Calculated properties

When Al2SSe2 (space group Cm) is calculated with SevenNet-0 (machine-learned potential), the lowest optical-branch frequency at the BZ center (negative for an imaginary mode) is 47.39 cm⁻¹.

We ran WC on Mg2HgP2 (space group P3m1) (remark: doubtful: the gap is so narrow that the bands may be inverted) and found that its hole conductivity effective mass (directional harmonic mean) is 0.333 m0.

When ordered Mg2Si0.5Ge0.5O4 (space group P3m1) is calculated with DFT-r2SCAN, the calculated minimum vertical band gap is 4.798 eV.

When B2 cesium bromide is calculated with DFT-r2SCAN, the mean atomic volume is 40.5 Å3/atom.

When Mg2Y3Sc (space group P4/mmm) is calculated with DFT-r2SCAN, the average DOS within approximately ±0.2 eV of the Fermi level is 1.367 states/eV per atom.

When A15 niobium-germanium (uniaxially strained by +3% along [001], zero transverse strain) is calculated with PET-OMat-S (machine-learned potential), the elastic strain energy is 11.03 meV atom⁻¹ and the stress along the uniaxial loading direction (positive for tension) is 6.229 GPa.

When Mo2Cu (space group I4/mmm) is calculated with DFT-PBEsol (remark: without LO-TO splitting), the top zone-centre optical mode is 232 cm⁻¹.

We ran r2SCAN+D3(BJ) on NbSnS2Se2 (space group P-3m1) (ε_biax = -1.2% in the (0001) plane) and found that its lattice parameter along the a axis is 3.540 Å, its cell parameter along the c axis is 12.20 Å, its mass density is 5.438 g/cm3, its average distance from each atom to its closest neighbor is 2.573 Å, its shortest Nb nearest-neighbour distance is 2.607 Å and its longest Nb–neighbour distance in the first coordination sphere is 2.607 Å.